According to r2SCAN, NbNiPd (Pmmn) has a ΔE$_f$ of -0.31 eV/atom.
At the r²SCAN+rVV10 level, FrRb2TaTe4 (I-42m) shows a volume of 44.2 Å3/atom.
According to r²SCAN+rVV10 shifted to the HSE06 gap, Ba$_4$P$_2$O (I4mm) has an index of refraction at 589 nm for light polarized perpendicular to the c-axis of 3.01 and a c-axis refractive index at 589 nm of 3.19.
According to r²SCAN+U, FeTiF$_6$ (Immm) has a 3d orbital population per Fe atom (occupied states) of 6.1, a normalized first moment of the occupied Fe 3d projected density of states about the VBM of -3.48 eV, a 3d orbital population per Ti atom (occupied states) of 1.7, a normalized first moment of the occupied Ti 3d projected density of states about the VBM of -6.51 eV, a 2p orbital population per F atom (occupied states) of 5.6 and a normalized first moment of the occupied F 2p projected density of states about the VBM of -5.42 eV.
According to r²SCAN+rVV10, C13H9Cl2N5 (P-1) has a mean atoms-in-molecules (AIM) charge on C of 0.19 e, a mean atoms-in-molecules (AIM) charge on H of 0.13 e, a mean atoms-in-molecules (AIM) charge on N of -0.63 e and a mean atoms-in-molecules (AIM) charge on Cl of -0.23 e.
At the r2SCAN level, LaMgSn6 (P4/mmm) shows a volume of 26.5 Å3/atom.
At the r2SCAN level, LaNd3O6 (R-3) (remark: 4f levels left out) shows an E_above_hull of 35 meV per atom and a D$_{calc}$ of 6.30 g cm⁻³.
According to r²SCAN shifted to the HSE06 gap, Bi$_2$PdZrO$_6$ (C2) has a n$_b$(589 nm) of 2.56, a n(589 nm) at 11° from c of 2.62 and a 589 nm refractive index along an indicatrix axis inclined at 31° to a of 2.65.
According to r²SCAN+U, CaFe$_2$SnO$_6$ (R3) has a Ca-site V$_{zz}$ of 3.26 ×10²¹ V/m², a quadrupole asymmetry parameter for calcium of 0.00, a Ca quadrupolar coupling magnitude of 3.21 MHz, a highest Ca NQR frequency of 0.689 MHz, a Sn-site V$_{zz}$ of 3.36 ×10²¹ V/m² and a quadrupole asymmetry parameter for tin of 0.00.
According to r²SCAN+rVV10, InSn$_3$Se$_4$ (P4/mmm) has a DOS at E$_F$ with SOC of 0.17 per eV per atom.
According to r2SCAN, Na$_2$Cd(PO$_4$)F (Pnma) has an elastic modulus c$_{44}$ of 41.1 GPa, an elastic modulus c$_{55}$ of 38.8 GPa and an elastic modulus c$_{66}$ of 37.3 GPa.
At the r2SCAN level, TlHg3F7 (C2/m) shows an electron effective mass along b of 1.3 mₑ, an electron effective mass in a direction tilted 2 degrees from the c axis of 2.2 mₑ and a m$_e$* at 2° from the (100) plane normal of 3.6 mₑ.
According to r2SCAN, Ta2Ni3Al (P63/mmc) has a spontaneous magnetization of 0.34 T and an electron spin polarisation at ε$_F$ of 51 %.
At the r2SCAN level, YAuOSe (P2$_1$) shows an electron effective mass along a of 0.72 mₑ, an electron effective mass along b of 0.79 mₑ and a conduction-band effective mass normal to the (001) plane of 43 mₑ.
At the r²SCAN+rVV10 level, La$_4$Te$_3$S (Cmmm) shows a volume of 31.7 Å3/atom.
At the r²SCAN+U level, barium iron molybdenum oxide (Ba2FeMoO6) (Immm, orthorhombic) shows a 5p orbital population per Ba atom (occupied states) of 5.9, a normalized first moment of the occupied Ba 5p projected density of states about the VBM of -12.06 eV, a 3d orbital population per Fe atom (occupied states) of 6.1, a normalized first moment of the occupied Fe 3d projected density of states about the VBM of -3.88 eV, a 4d orbital population per Mo atom (occupied states) of 3.3 and a normalized first moment of the occupied Mo 4d projected density of states about the VBM of -5.64 eV.